Simulation summary

With r2SCAN with HSE06 band edges, we obtain for MgTa on amorphous HfSiO4 (remark: a learned potential made the glass; doubtful) a hole barrier of 5.031 eV.
With r2SCAN with HSE06 band edges, we obtain for Ga3Hf on amorphous HfSiO4 (remark: a learned potential made the glass; doubtful) a hole barrier of 4.653 eV.
Calculations on crystalline Zr3WN4 on amorphous ZrO2, with 2 O/nm² at the interface with r2SCAN with HSE06 band edges (remark: a learned potential made the glass; doubtful) yield a hole barrier of 4.021 eV.
With r2SCAN with HSE06 band edges, we obtain for crystalline IrNb on amorphous HfO2 with 7 O/nm² between them (remark: a learned potential made the glass; doubtful) a hole barrier of 3.318 eV.